formula	space group	system	method	remark	result
α-quartz SiO2(0001) at a coverage of 9.7 F nm⁻²	-	etch step (*O)2SiF2 + CF2(g) → (*O)SiF2-CF2-*O (CF2 inserting into the Si-O back bond), 1.44 nm² supercell	r2SCAN+rVV10	-	Si-C distance at the transition state (a bond that the reaction forms) 1.88 Å; O-C distance at the transition state (a bond that the reaction forms) 1.65 Å; scissile Si–O bond length in the transition structure 1.89 Å; lower bound for the imaginary wavenumber at the transition state 231 cm^-1
a-InGaZnO (In:Ga:Zn = 1:4:1)	-	O atom (neighbours Ga at 1.81 Å (which has 3 O), Ga at 1.92 Å (6 O), Ga at 1.94 Å (5 O); 3.24 Å from the defect) at an O vacancy (charge +1; the missing O was bonded to 1 In, 2 Ga and 1 Zn; nearest metals Ga at 1.7 Å, Zn at 2.0 Å, Ga at 2.3 Å, In at 2.4 Å and Ga at 3.5 Å)	LAK on r2SCAN geometries	not checked against measurements; a learned potential made the glass; this form is never the stable one in HSE06	isotropic component of the ¹⁷O hyperfine tensor -28.9 MHz; smallest-magnitude ¹⁷O A-tensor principal component -19.7 MHz; principal ¹⁷O hyperfine coupling constant of intermediate magnitude -19.9 MHz; ¹⁷O hyperfine principal value (largest in magnitude) -47.1 MHz
the reaction Mo((CH3)3CN)(NH)* → Mo(NH)* + (CH3)3CN* on Mo/N-terminated β-Mo2N(001)	-	-	r2SCAN+rVV10//rev-vdW-DF2	the same calculation in rev-vdW-DF2 missed its lab check; the program warned about an electronic state; only an estimate, as no saddle converged	activation energy from the adsorbed reactant 1.58 eV
lone hafnium atom on a free-standing one-layer 1T-PtS2 membrane with two S vacancies, one in each face and as near each other as possible	-	-	HSE06+rVV10 on r2SCAN+rVV10 geometries	the same calculation in r2SCAN+rVV10 missed its lab check; the empty opening is metastable; a lower state that displaces an atom of the sheet isn't counted; a site away from the opening is lower	adsorption energy at the most stable site, relative to the isolated atom (positive = bound) 8.64 eV; relative energy of the deepest site (zero: adatom on pristine sheet) -2.73 eV
GaN	P63mc	wurtzite, uniaxial strain perpendicular to the (11-20) plane, in-plane lattice parameters fixed	r²SCAN	-	volume change at 1.2% tensile strain 1.2 %; volume change at 3% tensile strain 3.0 %; volume change at 6% tensile strain 6.0 %; volume change at 9% tensile strain 9.0 %; volume change at 12% tensile strain 12.0 %; volume change at 15% tensile strain 15.0 %
ordered Hf0.5Zr0.5O2	Pc	P_i diffusion, an ordered alloy, path: the lowest for long-range travel along one line, charge -1	HSE	not checked against measurements	activation barrier for hopping 0.58 eV
cyclo[CH2CH2CH2CHCH]* + * → cyclo[CH2CH2CHCHCH]* + H* over Rh(111)	-	-	optB88-vdW//rev-vdW-DF2	not checked against measurements	reaction energy at infinite separation of the adsorbed species -0.15 eV
Si0.5Ge0.5(100)-(2×1) with the dangling bond of each dimer atom saturated by one Cl	-	BCl3 adsorbed, surface cell area 1.22 nm², p = 10 Pa	transition-state theory on ωB97M-V//r2SCAN+rVV10	not checked against measurements; one random arrangement of the alloy	lg θeq for molecular adsorption at 250 °C, with no reactions considered -9.2
amorphous InGaZnO4 with a low mass density of 5.24 g cm⁻³	-	O atom (bonded to 1 In and 3 Zn; 2.81 Å from the defect) at an O vacancy (charge +2; the missing O was bonded to 1 In, 1 Ga and 1 Zn; nearest metals In at 1.8 Å, Zn at 2.1 Å, Ga at 2.5 Å, Zn at 2.8 Å and Zn at 3.1 Å)	LAK on r2SCAN geometries	such values missed their lab check; a learned potential made the glass; includes a lasting rearrangement of the glass	C_Q(¹⁷O) 1.65 MHz
CH2 adsorbed on hydroxylated anatase TiO2(001), with 4.7 terminal OH per nm²	-	coverage 0.78 per nm², reacted: CH3 (with H from the surface, on O)	r2SCAN+rVV10	not checked against measurements; the real surface's reconstruction is left out; other products may be lower	adsorption energy of the reacted state relative to the gas-phase molecule (negative if exothermic) -3.57 eV
β-Ga2O3	C2/m	N on O's site next to Sn on Ga's site, charge 0, on the O site with 4 Ga at 1.87 to 2.07 Å and the Ga site with 6 O at 1.94 to 2.07 Å, atom: Ga with 5 O at 1.93 to 2.24 Å and 1 N at 1.96 Å, 2.0 Å from the defect	r2SCAN ΔSCF	such values missed their lab check, which had only other elements	Ga 2p core-level shift relative to the same site in the perfect crystal -0.29 eV; Ga 2p core-level binding energy shift relative to the average over Ga sites in the perfect crystal -0.33 eV; initial-state term of ΔEB(Ga 2p) (defective minus perfect crystal, same site) -0.17 eV; final-state relaxation contribution to the Ga 2p BE shift from the perfect-lattice value at the same site -0.12 eV
4H-SiC (P63mc) with a substitutional Ga concentration of 1.0×10²¹/cm³ (2.08% of C lattice sites)	-	neutral dopants periodically arranged on hexagonal sites (4 Si neighbors, symmetry 3m), undoped lattice constants from r2SCAN, SOC omitted	LAK on r2SCAN geometries	not checked against measurements; another form is close in energy, and other methods may prefer it	magnetic moment per dopant atom 1 Bohr magnetons; local magnetization on Ga 0.25 Bohr magnetons; magnetic moment on the ligands of Ga 0.17 Bohr magnetons
single gas-phase pair of neutral Ag and Tl atoms	-	lowest-energy state found, ratio of the interatomic potential to the unscreened nuclear repulsion	scalar-relativistic r2SCAN	not checked against measurements; lacks spin-orbit coupling, which matters here	screening function at an interatomic distance of 1.2 Å 0.00298; screening function at an interatomic distance of 1.3 Å 0.00212; screening function at an interatomic distance of 1.4 Å 0.00150; screening function at an interatomic distance of 1.5 Å 0.00103; screening function at an interatomic distance of 1.6 Å 0.000707; screening function at an interatomic distance of 1.8 Å 0.000294
the gas-phase ion-pair formation e⁻ + CF2BrI → CFBrI⁺ + F⁻ + e⁻	-	-	ωB97M-V//ωB97X-D3(BJ)	not checked against measurements	Eth (thermochemical, 0 K) 9.28 eV
4H-SiC	-	vacancy–phosphorus complex (V_Si–P_Si), 4H polytype, charge 0, spin 3/2, on the hexagonal site of Si and the quasi-cubic site of Si, about Cs symmetry, nucleus: C with 1 P at 1.75 Å and 2 Si at 1.86 Å, 3.4 Å from the atom with the most spin	DD-PBE0 on HSE06 geometries	-	¹³C Fermi contact term a 39.6 MHz; ¹³C anisotropic hyperfine parameter b (A∥ = a + 2b) 12.1 MHz; Voronoi atomic spin population ρ 0.399 electrons
layer of atomically adsorbed I on the (010) facet of ScSi terminated by scandium and silicon (indexed with c < a < b)	-	1.16 nm² surface supercell	RPBE//rev-vdW-DF2	not checked against measurements; the program warned about an electronic state	integral formation energy per adsorbate at 0.9 nm⁻², referred to gaseous I2 -2.44 eV; integral formation energy per adsorbate at 1.7 nm⁻², referred to gaseous I2 -2.39 eV; integral formation energy per adsorbate at 2.6 nm⁻², referred to gaseous I2 -2.28 eV; integral formation energy per adsorbate at 3.4 nm⁻², referred to gaseous I2 -2.27 eV; integral formation energy per adsorbate at 4.3 nm⁻², referred to gaseous I2 -2.12 eV; integral formation energy per adsorbate at 5.2 nm⁻², referred to gaseous I2 -2.00 eV